First-principles data

formula	symmetry	system	theory	remark	result
uncovered (111) face of rhodium	-	surface Rh atom (bonded to 9 Rh, and to Br of the adsorbate; level with the adsorbate-free surface's top heavy atom; one of 6 alike) beside reacted Br2 (split into 2 × Br (on Rh)), adsorbed at a surface density of 1.01 × 10¹⁴ per cm²	r2SCAN ΔSCF on r2SCAN+rVV10 geometries	other products may be lower	E_B(Rh 3d5/2) (E_F = 0, calibrated to one experimental line) 306.88 eV; Rh 3d5/2 CLS relative to the substrate component -0.34 eV; initial-state part of BE(Rh 3d5/2) − BE(substrate Rh 3d5/2) -0.40 eV; final-state relaxation term in BE(Rh 3d5/2) − BE(substrate Rh 3d5/2) 0.06 eV
non-crystalline In–Ga–Zn oxide with [In]:[Ga]:[Zn] = 2:1:1	-	Zn atom (bonded to 4 O; 3.01 Å from the defect) at an O vacancy holding one H (charge +1; as H on metal; the missing O was bonded to 1 Ga and 2 Zn; nearest metals Ga at 1.9 Å, Zn at 2.0 Å, Zn at 2.8 Å, Zn at 3.0 Å and Zn at 3.3 Å)	HSE06 on r2SCAN geometries	such values missed their lab check; a learned potential made the glass	⁶⁷Zn NMR quadrupolar coupling parameter C_Q -19.7 MHz
Ru at the coincidence interface of Mo(110) with O-terminated α-quartz SiO2(0001)	-	one solute atom per 1.19 nm², matched at 17:6 surface cells, rotated by 4.7°, SiO2 strained by -0.9% and -4.3%	DFT-r2SCAN	not checked against measurements; an idealized interface, with no sites tried inside the SiO2; the partner has distorted	lowest segregation energy, referenced to a substitutional site in bulk Mo (negative values favour segregation) -0.80 eV
IrAl	Pm-3m	P trapped at a vacancy of Al, P next to 8 Ir and 6 Al, including the vacancy's formation, P taken from P2 gas, removed Al referred to the pure element	r2SCAN+rVV10 on rescaled r2SCAN geometries	not checked against measurements; the real crystal is probably full of vacancies, unlike this ideal one	solution energy without ZPE correction 2.80 eV; solution energy E_sol with r²SCAN ZPE 2.80 eV
dehydrated amorphous SiO2 with strained, exposed Si sites and 1.4 free OH/nm²	-	O atom (bonded to Mo) of intact adsorbed MoOCl4, adsorbed at a surface density of 0.69 × 10¹⁴ per cm²	PBEsol ΔSCF on r2SCAN+rVV10 geometries	its lab check passed, but had no case like this; one small patch, and a learned potential made the glass; the surface is metastable, as it has a lower form; at best metastable, as a reacted form is lower; less sure, as electrons probably drifted into a level that the hole pulls down	O 1s binding energy (referenced to the vacuum level of the adsorbate-free surface, calibrated to one measured line) 538.47 eV; O 1s CLS relative to the substrate component 0.29 eV
β-phase Si3N4(0001) with surface group densities of 6.0 nm⁻² (NH2) and 6.0 nm⁻² (NH)	-	reaction N-H* + SiHCl3 → N-SiHCl2* + HCl (first ligand exchange), periodic surface cell, 1.50 nm²	rev-vdW-DF2//r2SCAN+rVV10	r2SCAN+rVV10 missed its lab check on barriers; a lower path may exist	ΔE‡ measured from the infinitely separated reactants -0.20 eV; reverse activation energy from the adsorbed products 0.46 eV
gaseous InCpCl2⁻	-	doublet, rearranged, anion of: dichloro(cyclopentadienyl)indium	ωB97X-D3(BJ)	-	zero-point energy E_ZP 2.292 eV
amorphous InGaZnO4 with a low mass density of 5.24 g cm⁻³	-	Ga atom (neighbours O at 1.80, 1.85, 1.86 and 1.87 Å; nearest metal Zn at 2.98 Å; 2.5 Å from the defect) at interstitial H (charge +1; as a hydroxyl; nearest metals Ga at 2.4 Å, Ga at 2.5 Å, Zn at 2.9 Å, Zn at 3.1 Å and Ga at 3.2 Å)	LAK ΔSCF on r2SCAN geometries	not checked against measurements; a learned potential made the glass; without the cell's charged background, about 0.2 eV higher per unit of positive charge	Ga 2p core-level binding energy shift relative to the Ga average in the defect-free film 0.13 eV
W_Ir defect 0.6 Å beneath the Si-terminated (011) surface of IrSi	-	indices refer to a cell with b < a < c	rev-vdW-DF2	this method missed its lab check on pure metals	W-for-Ir substitution energy vs. solid tungsten and iridium 2.05 eV; ΔE_seg (this site minus the equivalent site at 3.5 Å depth) 0.41 eV
C	Fd-3m	interstitial C, charge -1, spin 1/2, about C2v symmetry, nucleus: C with 4 C at 1.49 to 1.56 Å, 2.21 Å from the atom with the most spin, mean of 4 alike	DD-PBE0 on HSE06 geometries	-	A_iso(¹³C) 38.9 MHz; axial component b of the carbon-13 hyperfine tensor (A∥ = a + 2b) 3.19 MHz; Voronoi spin population of the atom 0.029 electrons
Na	Im-3m	cell and coordinates from the r²SCAN meta-GGA	DFT-r2SCAN	-	specific Sharvin conductance, (001) plane 0.525 ×10¹⁵ S/m²; specific Sharvin conductance, (110) plane 0.525 ×10¹⁵ S/m²; specific Sharvin conductance, (111) plane 0.526 ×10¹⁵ S/m²
Cl-covered W(110) (5.3 Cl atoms per nm² on the terrace)	-	etch step *WOCl + *Cl → WOCl2(g) (the W is an adatom, and takes Cl from the terrace), 1.13 nm^2 surface supercell	transition-state theory on RPBE//r2SCAN+rVV10	not checked against measurements; the products lie above the transition state	base-10 logarithm of the rate constant over the barrier, in s⁻¹, at 25 °C 3.3; base-10 logarithm of the rate constant over the barrier, in s⁻¹, at 250 °C 7.5; base-10 logarithm of the rate constant over the barrier, in s⁻¹, at 600 °C 9.8
bare TiN(100) slab	-	reaction [C4H9S]* + TiCl4 → Cl* + [C4H9S]TiCl3 at a full inhibitor layer of butanethiol (bound by BuSH → C4H9S* + ½ H2; 5.6 per nm²), less one molecule per cell,, simulation cell cross-section 1.78 nm²	rev-vdW-DF2//r2SCAN+rVV10	not checked against measurements; from a constrained structure, not a true saddle; its electronic state is in doubt; the reference layer relaxed to a lower form	activation barrier relative to the adsorbed state 1.27 eV
SiH3OH adsorbate on Mo(111)	-	-	rev-vdW-DF2	this method missed its lab check on binding energies	harmonic Gibbs free energy of adsorption at 10 Pa and 200 °C -0.63 eV; harmonic Gibbs free energy of adsorption at 10 Pa and 300 °C -0.38 eV; harmonic Gibbs free energy of adsorption at 10 Pa and 400 °C -0.13 eV
non-crystalline In–Ga–Zn oxide with [In]:[Ga]:[Zn] = 3:2:1	-	In atom (neighbours O at 2.02, 2.06, 2.15 and 2.17 Å; H at 2.40 Å; nearest metal In at 3.20 Å; 2.4 Å from the defect) at an O vacancy holding one H (charge 0; as H on metal; the missing O was bonded to 2 In, 1 Ga and 1 Zn; nearest metals Ga at 1.9 Å, In at 2.4 Å, Zn at 2.5 Å, In at 2.6 Å and In at 3.6 Å)	DFT-r2SCAN	a learned potential made the glass; it may ionize in a larger cell; this form is never the stable one in HSE06	site-projected s spin magnetisation (PAW sphere) 0.002 electrons; α minus β p-electron population in the atom's PAW sphere 0.005 electrons; spin-up minus spin-down d occupation in the atom's PAW sphere 0.003 electrons
amorphous MoO3 surface bearing 4.1 OH groups per square nanometer, a model of the native oxide on Mo metal	-	reaction Mo(cht)(CO)3 → Mo(cht)(CO)2* + CO (Mo(cht)(CO)3 = tricarbonyl(cycloheptatriene)molybdenum), simulation cell cross-section 1.46 nm²	optB88-vdW//r2SCAN+rVV10	r2SCAN+rVV10 missed its lab check on barriers; an electron probably moves on adsorption; from a constrained structure, not a true saddle; one patch of a glass that a learned potential made	activation barrier relative to the adsorbed state 0.31 eV